BaTiO3 in the perovskite structure with 3 Y and 3 Al substituting for Ba and Ti, respectively, per 8 f.u., single quasi-random supercell, zero stress by DFT (LDA) (remark: not checked against measurements) -> formation energy relative to 0.625 perovskite BaTiO3 + 0.375 perovskite YAlO3 386.8 meV per formula unit